First-principles data

LaGdCu2O2S2 (No. 99) by r²SCAN → elastic constant (C11) 190 GPa, elastic constant (C12) 51.1 GPa, elastic constant (C13) 63.0 GPa, elastic constant (C33) 122 GPa, elastic constant (C44) 29.7 GPa, elastic constant (C66) 47.5 GPa
CuGa2Te4 (No. 111) by r²SCAN+rVV10 → bulk modulus 41 GPa
HoFe2Si2 (I4/mmm) by r²SCAN → colour CIELAB (L*) 73, colour CIELAB (a*) -1, colour CIELAB (b*) 7, colour CIELAB (C*) 7
HfPd8In2 (No. 12) by r²SCAN → states at Fermi level with spin-orbit coupling 0.44 per eV per atom
NiV(PO4)2 (P21/m) by r²SCAN+U → formation energy -2.27 eV per atom
C12H14ClN5O4 (No. 2) by r²SCAN+SOC → r2SCAN gap with the coupling 3.04 eV
C9H14ClNO6 (No. 15) by r²SCAN+rVV10 shifted to the HSE06 gap → onset of direct absorption at 1 per μm 4.42 eV, calculated onset above band gap 0.02 eV, onset of direct absorption at 10 per μm 4.48 eV, direct absorption at 589 nm 0.00 per μm, efficiency of an ideal solar cell 0.5 μm thick by direct absorption 0.0 %
Mg2PdAu6 (C2/m) by r²SCAN → mean interband ε2 from 800 to 2500 nm 43
HfIr3Ga2 (No. 123) by r²SCAN → calculated band gap with spin-orbit coupling 0.00 eV
TiMo2Ga (No. 40) by r²SCAN → formation energy -0.27 eV per atom
Nb2MnSi3 (No. 194) by r²SCAN → field gradient Vzz (Nb) -2.69 ×10²¹ V/m², field gradient's asymmetry (Nb) 0.00, quadrupole coupling size (Nb) 20.8 MHz, highest NQR line (Nb) 3.46 MHz, field gradient Vzz (Mn) -4.28 ×10²¹ V/m², field gradient's asymmetry (Mn) 0.00
Tl3W2Cl9 (No. 194) by r²SCAN+U+rVV10 → largest spin moment within a sphere 1.75 μB, best other order less best altermagnet -4.6 meV per magnetic atom
Ba3YIr2O9 (P-3m1) by HSE06 → calculated band gap 0.47 eV
Sc4CuAl12 (No. 229) by r²SCAN → mean Bader charge (Sc) 1.33 e, mean Bader charge (Cu) -2.72 e, mean Bader charge (Al) -0.22 e
LaCuAu11 (C2/m) by r²SCAN → mean Bader basin volume (La) 21.0 Å³, mean Bader basin volume (Cu) 11.3 Å³, mean Bader basin volume (Au) 19.3 Å³
ZrVO4 (No. 14) by r²SCAN+U → elastic constant (C11) 336 GPa, elastic constant (C12) 189 GPa, elastic constant (C13) 140 GPa, elastic constant (C22) 311 GPa, elastic constant (C23) 182 GPa, elastic constant (C33) 370 GPa